Simulation summary

Q: What does DFT-r2SCAN give for Zn at the Σ5 (310)[001] symmetric tilt grain boundary in fcc Ir (substituting for Ir 1.8 Å from the boundary plane, one solute atom per 0.94 nm²) (remark: this method missed its lab check)?
A: The segregation energy from a substitutional site in bulk Ir (negative if bound) is -0.16 eV.